Calculated properties

Task: estimate the r²SCAN result for Si on B's site next to a vacancy of N in h-BN (space group P63/mmc) (at the measured lattice, charge -2) (remark: such values missed their lab check).
Answer: initial-state ΔBE(N 1s) vs. defect-free crystal (single atom at r = 1.9 Å from defect center) -2.60 eV, initial-state ΔBE(N 1s) vs. defect-free crystal (single atom at r = 2.0 Å from defect center) -2.70 eV, initial-state EB(defective) − EB(pristine) for N 1s, averaged over 2 atoms 2.8 Å from the defect center -2.21 eV, initial-state ΔBE(N 1s) vs. defect-free crystal (single atom at r = 2.9 Å from defect center) -2.15 eV, initial-state EB(defective) − EB(pristine) for N 1s, averaged over 2 atoms 3.1 Å from the defect center -1.56 eV and initial-state ΔBE(N 1s) vs. defect-free crystal (single atom at r = 3.2 Å from defect center) -2.10 eV

Q: What does DFT-LDA give for Pca2_1 Hf₀.₅Zr₀.₅O₂:(Gd,Ge) with 6.25% Gd and 3.12% Ge on the cation sublattice and 1.56% charge-compensating V_O on the O sublattice (cell and ions relaxed to zero stress, single Zr₁₅Hf₁₄Gd₂GeO₆₃ SQS cell, single-domain state, 1 along the long axis, 3 along P measured from the fluorite phase) (remark: not checked against measurements)?
A: The 31 component of the piezoelectric strain tensor d is -0.9 pm/V, the 32 component of the piezoelectric strain tensor d is -1.9 pm/V, the 15 component of the piezoelectric strain tensor d is 0.7 pm/V and the 24 component of the piezoelectric strain tensor d is 10.2 pm/V.